{"formula": "the gas-phase dissociative electron attachment e⁻ + SeCl3 → SeCl2 + Cl⁻", "xc": "PBE0-D3(BJ)//ωB97X-D3(BJ)", "remark": "not checked against measurements", "thermochemical threshold energy at 0 K [eV]": -2.23}
{"formula": "one Cl2 molecule on free-standing graphene with a six-atom hole (one ring) whose 6 rim atoms are replaced by N", "xc": "transition-state theory on r2SCAN+rVV10", "remark": "not checked against measurements; rough, by a factor of ten or more; no tunnelling", "log10 of the rate of crossing the barrier through the sheet in s⁻¹ (per opening, from the gas at 1 bar, 25 °C)": -9.4, "log10 of the prefactor for crossing the barrier through the sheet in s⁻¹ (per opening, from the gas at 1 bar, 25 °C)": 3.8, "log10 of the rate of crossing the barrier through the sheet in s⁻¹ (per opening, from the gas at 1 bar, 400 °C)": -1.5, "log10 of the prefactor for crossing the barrier through the sheet in s⁻¹ (per opening, from the gas at 1 bar, 400 °C)": 4.3}
{"formula": "InGaZnO4 (amorphous, low density, 4.75 g/cm³)", "case": "Ga atom (neighbours O at 1.84, 1.85, 1.85 and 1.91 Å; nearest metal Ga at 3.06 Å; 4.77 Å from the defect) at an O vacancy (charge +1; the missing O was bonded to 1 In and 1 Ga; nearest metals Ga at 1.9 Å, In at 1.9 Å, In at 3.2 Å, Zn at 3.5 Å and Zn at 3.9 Å)", "xc": "HSE06 on r2SCAN geometries", "remark": "a learned potential made the glass; this form is never the stable one in HSE06", "net s spin on the atom (in its PAW sphere) [electrons]": 0.001, "net p spin on the atom (in its PAW sphere) [electrons]": 0.002, "net d spin on the atom (in its PAW sphere) [electrons]": 0.001}
{"formula": "iridium", "sg": "Fm-3m", "case": "Br diffusing interstitially", "xc": "r2SCAN + harmonic transition-state theory", "remark": "not checked against measurements; the small cell strains the interstitial, raising its energy; the small cell strains the saddle, raising its energy; most of the impurity would be trapped at vacancies, so a measured diffusivity would be lower", "log10 of the diffusivity in m²/s (100 °C)": -24.0, "log10 of the diffusivity in m²/s (400 °C)": -15.9, "log10 of the diffusivity in m²/s (800 °C)": -12.2, "activation energy of diffusion (Arrhenius slope at 400 °C) [eV]": 1.34, "log10 of the diffusion prefactor D0 in m²/s (400 °C)": -5.9}
{"formula": "adsorbed SiFN(CH3)2 on silicon-terminated MoSi2(10-11) (hexagonal polymorph)", "xc": "r2SCAN+rVV10//rev-vdW-DF2", "remark": "the same calculation in rev-vdW-DF2 missed its lab check", "formation energy (against CH4(g), NH3(g), SiH4(g), HF(g) and H2(g)) [eV]": -1.15}
{"formula": "reaction Mo(C6H6)* + O* → Mo* + cyclo[CH(O)CHCHCHCHCH]* on Mo(111)", "xc": "RPBE//rev-vdW-DF2", "remark": "the saddle is only one stage's, and another may be higher; DFT didn't follow the whole path", "activation barrier from the separately adsorbed reactants [eV]": 2.33}
{"formula": "a free-standing (011) film of 8 cation layers cut from polar orthorhombic (Pca21) Hf0.5Zr0.5O2", "case": "polar axis c, Hf and Zr in alternate planes, at -1.5% biaxial strain, with 1 × (OH⁻ added on the positive face and H⁺ added on the negative face) per 36 Å² cell", "xc": "HSE06 on r2SCAN+rVV10 geometries", "remark": "not checked against measurements; rough, as the bare film leaves this phase", "energy change from the bare film (per pair of charges put on the faces, taking up H2O, negative if favorable) [eV]": -0.632}
{"formula": "bixbyite indium oxide", "case": "Cr on the In site, charge 0, spin 3/2, on the In site with 6 O at a mean 2.18 Å, about S6 symmetry, nucleus: O with 4 In at 2.13 to 2.22 Å, 4.09 Å from the atom with the most spin, mean of 6 alike", "xc": "DD-PBE0 on HSE06 geometries", "isotropic ¹⁷O hyperfine coupling a [MHz]": -0.86, "axial ¹⁷O hyperfine coupling b (A∥ = a + 2b) [MHz]": -0.20, "quadrupole coupling eQVzz/h of ¹⁷O [MHz]": 1.37, "net spin on the atom (in its Voronoi cell) [electrons]": 0.003}
{"formula": "gaseous NiCpF", "case": "name: (cyclopentadienyl)fluoronickel", "xc": "B2GP-PLYP-D3(BJ)//ωB97X-D3(BJ)", "remark": "not checked against measurements", "vertical ionization energy [eV]": 9.20, "adiabatic ionization energy [eV]": 8.96, "vertical electron affinity [eV]": 1.58, "anion vertical detachment energy [eV]": 2.46}
{"formula": "a-InGaZnO (In:Ga:Zn = 1:1:4)", "case": "O atom (bonded to 4 Zn; 3.26 Å from the defect) at an O vacancy holding one H (charge -1; as H on metal; the missing O was bonded to 4 Zn; nearest metals Zn at 1.1 Å, Zn at 1.6 Å, Zn at 2.2 Å, Zn at 3.2 Å and Zn at 3.3 Å)", "xc": "r²SCAN", "remark": "not checked against measurements; a learned potential made the glass; metals trap two of the electrons, and in HSE06 such forms are almost never as stable as charge +1; includes a lasting rearrangement of the glass; without the cell's charged background, about 0.2 eV higher per unit of positive charge; with the core hole its sign may differ", "initial-state O 1s binding-energy shift (relative to its element's mean in the defect-free film) [eV]": 0.26, "initial-state O 1s binding-energy shift (relative to the same atom without the defect) [eV]": -0.02}
{"formula": "methylated a-SiO2 representing SiOCH, with surface densities of 2.8 nm⁻² for Si-CH3 and 1.4 nm⁻² for OH", "case": "trichloro(propyl)silane adsorbed, 1.45 nm² of surface per supercell", "xc": "HSE06-D3(BJ)//r2SCAN+rVV10", "remark": "not checked against measurements; one patch of a glass that a learned potential made; the slab may have a lower form", "molecular adsorption energy (negative if bound) [eV]": -0.81}
{"formula": "germanium", "sg": "Fd-3m", "case": "relaxed shear on the (111) plane in the [11-2] direction at a fixed hydrostatic pressure of −2 GPa, stress and strain measured from equilibrium at that pressure", "xc": "r²SCAN", "true shear stress (at 21% shear strain) [GPa]": 5.89, "true shear stress (at 24.5% shear strain) [GPa]": 6.17, "true shear stress (at 28% shear strain) [GPa]": 6.34, "true shear stress (at 31.5% shear strain) [GPa]": 6.35, "true shear stress (at 35% shear strain) [GPa]": 6.32, "true shear stress (at 38.5% shear strain) [GPa]": 6.26}